Computed values

CdSnSi₂O₇ (space group C2, No. 5)
functional: DFT (PBE)
calculated band-gap energy: 2.84 eV

TaNb3N4 (space group Pmm2)
functional: PBE0
calculated band-gap energy: 0.00 eV

MgSnO₂ (space group R3̄m, No. 166)
functional: LDA (VWN)
remark: doubtful: the gap is so narrow that the bands may be crossed or inverted
calculated band-gap energy: 0.10 eV

YAlSe3 (space group Pm-3m), at 2.5 GPa
functional: hybrid DFT (HSE06)
calculated band-gap energy: 0.00 eV

Sr₂CoTeO₆ (space group I4/m, No. 87)
functional: MS2
calculated band-gap energy: 0.00 eV

ordered AlAs₀.₅Sb₀.₅ (space group R3m, No. 160), +1.2% shear strain between [0001] and [1-100]
functional: DFT (PBE)
calculated band-gap energy: 0.40 eV

ZnO
functional: PBE+D3
calculated band-gap energy: 0.97 eV
experimental value: band gap = 3.2 eV (300 K)

ordered Mg₀.₅Zn₀.₅O (space group P4̄m2, No. 115)
functional: GW (G0W0 from PBE)
calculated band-gap energy: 3.87 eV
experimental value: Mg0.5Zn0.5O (alloy): band gap = 4.5 eV (film, metastable solid solution)

Na₂Ge₂Se₅ (space group Cmcm, No. 63), -2.4% uniaxial strain along [010], other dimensions held
functional: hybrid DFT (HSE06)
calculated band-gap energy: 2.52 eV

rutile TiO₂ (space group P4₂/mnm, No. 136)
functional: WC
calculated band-gap energy: 1.77 eV
experimental value: band gap = 3.0 eV (rutile, bulk)

rock-salt AgCl (space group Fm-3m)
functional: GW (G0W0 from PBE)
calculated band-gap energy: 2.06 eV
experimental value: band gap = 3.2 eV (298 K)

ordered Hf₀.₇₅Ti₀.₂₅O₂ (space group C222, No. 21)
functional: AM05
calculated band-gap energy: 3.06 eV

ZrPtS4 (space group P2/m)
functional: PBE+D3(BJ)
calculated band-gap energy: 0.59 eV

InAgO (space group Pma2), +1.6% uniaxial strain along [010]
functional: optB88-vdW
calculated band-gap energy: 0.00 eV

TiAlCu₂ (space group P4mm, No. 99), on the lattice of TiCoCu2
functional: DFT (r2SCAN)
calculated band-gap energy: 0.00 eV

TiSn₂S₂Se₄ (space group P3m1, No. 156), +2% uniaxial strain along [11-20]
functional: HSEsol
remark: doubtful: the step to a band edge, which was taken from another method's bands, may not hold here
calculated band-gap energy: 0.50 eV